First-principles data

* COOH adsorbed on the (0001) surface of ruthenium precovered with 1.3 cod per nm², 1.59 nm² cell, cod: 1,5-cyclooctadiene: rev-vdW-DF2 Bader net charge Q_ads -0.48 e, ΔWF on adsorption 0.10 eV, top harmonic vibrational frequency of the adsorbed species 3514 1/cm